HSE06 on r²SCAN geometries predicts that an O atom (neighbours Ga at 1.88 Å (which has 4 O), Zn at 2.02 Å (4 O), Zn at 2.18 Å (6 O), In at 2.23 Å (5 O); 3.04 Å from the defect) at an O vacancy (charge +1; the missing O was bonded to 2 In and 1 Ga; nearest metals In at 2.0 Å, Ga at 2.0 Å, In at 2.7 Å, Ga at 2.9 Å and Zn at 3.3 Å) in amorphous InGaZnO4 of low density (5.53 g/cm³) (remark: a learned potential made the glass; this form is never the stable one in HSE06) has a N$_{s}$↑ − N$_{s}$↓ in the atom's PAW sphere of 0.005 electrons and a p-orbital spin population in the atom's PAW sphere of 0.085 electrons.